Ca₂Pd₄InSn (P3̄m1, #164), (101̄0) surface plane, 7.9 Å film / HSE06 / computed VBM–CBM gap: 0.00 eV
HfNi₂As₂ (P3̄m1, #164), (112̄0) surface plane, 7.9 Å film / LDA (remark: doubtful: it includes the strain energy of another functional's geometry) / surface energy σ: 1.55 J/m²
Ti2Mo2N3 (I4/mmm) / r2SCAN+SOC / average DOS within approximately ±0.4 eV of the Fermi level: 0.400 states/eV per atom
Mg₃ZrCu₄ (R3̄m, #166), Mo_Zr, 1 in 4 / r²SCAN / unit-cell edge length a: 4.423 Å / lattice constant c: 21.92 Å / average distance from the dopant site to its 8 nearest neighbors: 2.594 Å / lattice volume change on a per-atom basis: -1.771 %
PtNi₅ (P4/mmm, #123), (110) surface plane, 7.3 Å film / r²SCAN / magnetization M: 0.70 μB per atom
Rb₂GeClI₂Br (Immm, #71) / vdW-DF2 / hole conductivity effective mass (directional harmonic mean): 0.408 m0 / Voigt–Reuss–Hill shear modulus: 6.93 GPa / VRH-averaged elastic modulus E: 18.21 GPa / Poisson's ratio (Hill): 0.314 / vL (polycrystal): 2.682 km/s / polycrystalline shear wave velocity: 1.396 km/s
MoCu (P4/mmm, #123), (110) surface plane, 5.4 Å film / MS1 / surface energy σ: 2.75 J/m²
Sc₂RuAl₃ (P6₃/mmc, #194) / PBEsol / formation enthalpy: -0.64 eV/atom